## ordered Si₀.₇₅Ge₀.₂₅C [Amm2, no. 38]
r2SCAN meta-GGA results
average distance from Ge to its 4 nearest neighbors: 1.957 Å

## thortveitite-type In2Ge2O7 [C2/m]
HSE06 hybrid DFT results
average distance from Ge to its 4 nearest neighbors: 1.744 Å

## ordered SnGe₀.₅Si₁.₅N₄ [Cc, no. 9]
r2SCAN meta-GGA results
average distance from Ge to its 4 nearest neighbors: 1.823 Å
average distance from Sn to its 4 nearest neighbors: 2.030 Å

## ordered PtSn₀.₇₅Ge₀.₂₅Se [P1, no. 1]
HSE06 hybrid DFT results
average distance from Ge to its 4 nearest neighbors: 2.524 Å

## SnGe₂Se₆ [C2/c, no. 15]
HSE06 hybrid DFT results
average distance from Ge to its 4 nearest neighbors: 2.368 Å

## ordered CdGeP₀.₅Sb₁.₅ [C2, no. 5]
r2SCAN meta-GGA results
average distance from Ge to its 4 nearest neighbors: 2.585 Å

## PbSi₂Ge₂O₉ [Ama2, no. 40]
r2SCAN meta-GGA results
average distance from Ge to its 4 nearest neighbors: 1.747 Å

## Si₆CSn₂Ge₃ [C2, no. 5]
r2SCAN meta-GGA results
average distance from Ge to its 4 nearest neighbors: 2.424 Å
average distance from Sn to its 4 nearest neighbors: 2.556 Å